Simulation summary

[r2SCAN+rVV10] otherwise H-terminated Si(001)-2×1, band of the wag of BH2 bonded to Ge and Si (one mode per cell) at the reacting site after the step B2H6(g) → BH3* + BH3(g) (at the two atoms of one dimer (bare Si and bare Ge)), 2.4 nm² cell (remark: the product may have lower forms): harmonic wavenumber = 784 cm⁻¹, ω_harm (D in place of H) = 601 cm⁻¹
[r²SCAN] alpha-quartz silicon dioxide, C–Li complex (C_Si–Li_i), charge +1, C2 symmetry, local vibrational mode: the 2nd highest of 3, in a phonon gap (remark: its lab check passed, but had no case like this): harmonic wavenumber = 948 cm⁻¹, harmonic wavenumber ν̃ with the defect's carbon-12 atom replaced by carbon-13 = 940 cm⁻¹